Calculated properties

formula & space group & system & theory & remark & interatomic distance for the most elongated Ti–Ti neighbor pair under 12.5% tensile strain [Å] & interatomic distance for the most elongated Ti–Ti neighbor pair under 15% tensile strain [Å] & interatomic distance for the most elongated Ti–Ti neighbor pair under 17.5% tensile strain [Å] & interatomic distance for the most elongated Ti–Ti neighbor pair under 20% tensile strain [Å] & interatomic distance for the most elongated Ti–Ti neighbor pair under 22.5% tensile strain [Å] & interatomic distance for the most elongated Ti–Ti neighbor pair under 25% tensile strain [Å] \\
\hline
Ti & P6$_{3}$/mmc & under uniaxial tension along [10$\bar{1}$0], all other stress components relaxed & DFT (r2SCAN) & in r2SCAN the structure is unstable, or nearly so, even before it's strained; run without spin, though a magnetic state lies lower at the highest stress & 3.197 & 3.254 & 3.312 & 3.370 & 3.428 & 3.486 \\